Formula  Space group  System  Functional  Remark  Isotropic ²⁷Al hyperfine coupling a [MHz]  Axial ²⁷Al hyperfine coupling b (A∥ = a + 2b) [MHz]
α-Al2O3  R-3c  C on O's site next to Zn on Al's site, charge -1, spin 1, about C1 symmetry, nucleus: Al with 5 O at 1.86 to 1.99 Å and 1 C at 1.94 Å, 1.94 Å from the atom with the most spin  HSE06  the isotropic part lacks core polarization  29.3  5.20